DFT results

## WO on Si-terminated tetragonal WSi$_{2}$(112) with 12.1 preadsorbed O atoms per nm², lateral cell area: 1.24 nm²
rev-vdW-DF2 results
remark: the surface itself rearranges; the layer rearranges into a higher form than its reference, and a lower one may exist; may include a further rebuilding of the surface
nearest surface Si distance from adsorbate W: 2.40 Å
nearest-neighbor distance from adsorbate W to surface W: 2.47 Å
nearest surface Si distance from adsorbate O: 1.68 Å
intramolecular W–O bond length of the adsorbed species: 1.91 Å